Computed values

compound	system	functional	average C–N bond length over 3 bonds to the defect C [angstrom]
β-Si3N4	C on the Si site adjacent to Al on the Si site, defect charge 0, C1 point symmetry	PBEsol at r2SCAN's lattice	1.387